Computed values

the reaction NiCp(NO)* → Ni(NO)* + (Cp)* on Ni/Si-terminated NiSi(111) precovered with 2.6 N(CH3)2 per nm², 1.16 nm² cell by harmonic transition-state theory on r2SCAN+rVV10//rev-vdW-DF2 (remark: the same calculation in rev-vdW-DF2 missed its lab check on clean surfaces' barriers; the layer rearranges into a higher form than its reference, and a lower one may exist; an adsorbed state may be short-lived; the path may rise further; only an estimate, as no saddle converged; may be too fast, as any rise to the separated fragments isn't counted) => log10(k<sub>f</sub>/s⁻¹) at 200 °C -5.4, log10(k<sub>f</sub>/s⁻¹) at 300 °C -2.3, log10(k<sub>f</sub>/s⁻¹) at 400 °C -0.1
gaseous Hf(CF3)(NMe2)3, name: tris(dimethylamido)(trifluoromethyl)hafnium by G0W0@ωB97X-D3(BJ)//ωB97X-D3(BJ) (remark: not checked against measurements) => negative of the energy of occupied level 13 relative to vacuum, counted from the highest, degenerate levels grouped 15.7 eV, negative of the energy of occupied level 14 relative to vacuum, counted from the highest, degenerate levels grouped 16.3 eV, negative of the energy of occupied level 15 relative to vacuum, counted from the highest, degenerate levels grouped 17.5 eV, negative of the energy of occupied level 16 relative to vacuum, counted from the highest, degenerate levels grouped 18.4 eV, negative of the energy of occupied level 17 relative to vacuum, counted from the highest, degenerate levels grouped 20.1 eV, negative of the energy of occupied level 18 relative to vacuum, counted from the highest, degenerate levels grouped 21.8 eV
ruthenium aluminide (RuAl) (space group Pm-3m, #221), Hf diffusion via vacancies, Hf substituting for Ru together with an Ru vacancy as the initial state, whose lowest-energy solute-vacancy complex places Hf on an Al site by r2SCAN meta-GGA => net atomic charge of Hf from Bader analysis, lowest-energy state 1.49 e, magnetic moment of Hf in the lowest-energy state 0 Bohr magnetons, relaxation volume in the lowest-energy state 8.9 Å3, minimum Hf-Ru distance in the ground state 2.59 Å, minimum Hf-Al distance in the ground state 2.84 Å
migration of the O atom deeper into NiAl at its Al-terminated (100) surface, 1.5 O atoms per nm², from the lowest-energy adsorption site to the lowest-energy subsurface site at depth ≤ 2.15 Å by RPBE + harmonic transition-state theory on rescaled rev-vdW-DF2 geometries and vibrations (remark: not checked against measurements; run without spin, though it may be magnetic) => lg(k/s⁻¹) at 200 °C -23.9, lg(k/s⁻¹) at 300 °C -17.5, lg(k/s⁻¹) at 400 °C -12.9
beta-Ga2O3 (space group C2/m), Ge on Ga's site next to interstitial O, charge +1, at a 6-fold site of Ga and a 3-fold site of O, C1 symmetry, local vibrational mode: the only one, mainly a stretch of O-O by r2SCAN meta-GGA => kinetic energy distribution (KED) fraction for the O atom in the defect 0.54, fractional contribution to the kinetic energy of the mode from one oxygen atom located 1.43 Å from the defect oxygen 0.45
MFM capacitor at V = 0 (film: Pca21 Hf<sub>0.5</sub>Zr<sub>0.5</sub>O<sub>2</sub> (001), both electrodes: Mo (110)), thickness 8 cation layers, ordered alloy, bcc-Mo strained to the film's in-plane lattice, single domain, abrupt interfaces, cubic fluorite as the polarization reference, top interface enriched by 1/6 O per outermost cation, polarization pointing up by r2SCAN+rVV10 (remark: not checked against measurements) => out-of-plane electric field in the film (negative when opposite to the polarization) 0.2 MV/cm
aqueous cleavage of the Ge-O bond of GeH2(GeH3)-OH (a cluster model of germanium) by water, associative pathway in pure water, 3 extra explicit H2O by LC-ωPBE-D3(BJ)/SMD//B3LYP-D4 (remark: this method missed its lab check) => ΔG‡ at 25 °C (maximum rise in G from the reactants or any prior minimum) 101.3 kJ/mol, log10 k (Eyring, per bond, k in s⁻¹, 25 °C, pure water) -4.9
amorphous oxide with a metal composition of In:Ga:Zn = 5:1:6, Ga atom (bonded to 5 O; to 4 O without the defect; 3.87 Å from the defect) at interstitial H (charge -1; as H on metal; nearest metals Zn at 1.6 Å, In at 2.0 Å, Zn at 2.4 Å, Zn at 2.6 Å and Zn at 3.2 Å) by r2SCAN meta-GGA (remark: not checked against measurements; a learned potential made the glass; usually not the lowest form at this charge; includes a lasting rearrangement of the glass; without the cell's charged background, about 0.2 eV higher per unit of positive charge; with the core hole its sign may differ) => initial-state ΔBE(Ga 1s) vs. the Ga mean in the defect-free film -0.13 eV, initial-state Ga 1s core-level shift (CLS) from the same atom's binding energy in the pristine structure -0.50 eV